Computed values

CH2NH2* dissociation to CHNH2* and H* on the Mo/N termination of β-Mo2N(001)
functional: rev-vdW-DF2
remark: not checked against measurements; the program warned about an electronic state
surface reaction energy ΔE, each adsorbate in its own cell: 0.07 eV

a-InGaZnO4 surface, OH coverage 6.9 nm⁻², reaction O-H* + O-Zr(NMe2)3* → (O)2Zr(NMe2)2* + HNMe2 (later ligand exchange; following O-H* + Zr(NMe2)4 → O-Zr(NMe2)3* + HNMe2; the grafted Zr is bonded to one O and one OH of the surface), surface cell area 1.16 nm²
functional: rev-vdW-DF2//r2SCAN+rVV10
remark: not checked against measurements; may be largely strain; one patch of a glass that a learned potential made; other bonds change too
energy change of reaction, final state = separated products: -0.05 eV
energy of reaction to the adsorbed products (desorption not included): -0.81 eV
desorption energy of the gaseous product: 0.77 eV

*SiCl3 → *SiCl2 + *Cl on Mo3Si(110) (Si-terminated)
functional: rev-vdW-DF2
remark: not checked against measurements
surface reaction energy ΔE, each adsorbate in its own cell: 0.09 eV

W(OH)(ads) → WO(ads) + H(ads) on Si-terminated tetragonal WSi2(112)
functional: r2SCAN+rVV10//rev-vdW-DF2
remark: this method puts whole depositions too far uphill
surface reaction energy ΔE, each adsorbate in its own cell: -0.42 eV

CHNH2* dissociation to CNH2* + H* at the (111) surface of copper
functional: optB88-vdW//rev-vdW-DF2
remark: not checked against measurements
surface reaction energy ΔE, each adsorbate in its own cell: 0.20 eV

dissociation of adsorbed CH3CH2OH into adsorbed CH2CH2OH and H on Ru(0001) with 1.3 preadsorbed ethylbenzene molecules per nm², 1.59 nm² cell, PhEt: ethylbenzene
functional: r2SCAN+rVV10//rev-vdW-DF2
remark: not checked against measurements
surface reaction energy ΔE, each adsorbate in its own cell: -0.20 eV

the reaction BH2OC(CF3)(CHC(CF3)(O))* → BHOC(CF3)(CHC(CF3)(O))* + H* on Rh(211)
functional: r2SCAN+rVV10//rev-vdW-DF2
remark: not checked against measurements; the slab's lower magnetic state isn't used
surface reaction energy ΔE, each adsorbate in its own cell: -0.30 eV

bare W(110) slab, reaction [S]* + Mo(NMe2)4 → NMe2* + [S]Mo(NMe2)3* (Mo(NMe2)4 = tetrakis(dimethylamido)molybdenum) at a full inhibitor layer of butanethiol (bound by BuSH → C4H9* + S* + ½ H2; 2.7 per nm²), 1.48 nm² surface unit cell
functional: optB88-vdW//r2SCAN+rVV10
remark: not checked against measurements
energy change of reaction from isolated reactants to adsorbed products: -1.07 eV
reaction energy from the separated reactants to the separated products: 1.35 eV

clean Si(001)-2×1, strained by −1.5% in its plane, reaction As (second layer) + Si (top layer) → As (top layer) + Si (second layer) (direct exchange between the top two layers; the two bonded atoms swap places directly, with no adatom or vacancy to help), 2.29 nm² cell
functional: r2SCAN+rVV10
remark: not checked against measurements
reaction energy ΔE: -1.05 eV

the reaction cyclo[C(CH2CH3)(SiH)CHCHCHCH]* → cyclo[C(CH2CH3)(Si)CHCHCHCH]* + H* on Ru/Si-terminated CsCl-type RuSi(110)
functional: optB88-vdW//rev-vdW-DF2
remark: not checked against measurements
surface reaction energy ΔE, each adsorbate in its own cell: 0.34 eV

*TiCl4 → *TiCl3 + *Cl on Al3Ti(110) (Al-terminated)
functional: RPBE//rev-vdW-DF2
remark: this method puts whole depositions too far uphill
surface reaction energy ΔE, each adsorbate in its own cell: 0.24 eV

dissociation of adsorbed SiH into adsorbed H and adsorbed Si on the Si-terminated Mo5Si3(110) surface
functional: RPBE//rev-vdW-DF2
remark: not checked against measurements
surface reaction energy ΔE, each adsorbate in its own cell: -0.04 eV